Simulation summary

[r2SCAN] TiTaAl2 (space group I4/mmm): atomic volume = 16 A^3/atom